We ran transition-state theory on ωB97M-V//r²SCAN+rVV10 on (cyclopentadienyl)tris(dimethylamido)hafnium adsorbed on a-SiO₂ in the dried state (surface concentration of free OH: 1.4/nm²) with Si sites that are strained and exposed (in-plane cell area 1.45 nm², pressure of the gas 10 Pa) (remark: not checked against measurements; one patch of a glass that a learned potential made; the adsorbed molecule has a nearly broken bond; the slab has a lower form) and found that its log10 of the equilibrium fractional coverage by the intact molecule, ignoring reactions (250 °C) is 0.0.